Computed values

At the PBEsol level, L12 Au3Cu (ε_biax = +2% in the (110) plane, all other strains zero) shows a lowest q = 0 optical phonon frequency ν_opt (minus sign if imaginary) of 73.91 cm-1. At the HSE06 level, orthorhombic Cs2GeP2 (Ibam, no. 72) (remark: without LO-TO splitting) shows a highest optical phonon frequency at Γ of 364 cm-1. According to rigid-ion Morse (force field), orthorhombic Ba2SrO3 (Immm, no. 71) (remark: without LO-TO splitting) has a highest optical phonon frequency at Γ of 372 cm-1. At the HSE06 level, tetragonal Li2RaGeSe4 (I-42m, no. 121) (ε_biax = -0.8% in the (001) plane) shows a calculated E_g of 2.42 eV.